FePdPt2 (P4/mmm) by r²SCAN -> imaginary part of the interband dielectric function at 0.5 eV 54, imaginary part of the interband dielectric function at 0.75 eV 39, imaginary part of the interband dielectric function at 1 eV 47, imaginary part of the interband dielectric function at 1.25 eV 37, imaginary part of the interband dielectric function at 1.5 eV 33, imaginary part of the interband dielectric function at 2 eV 24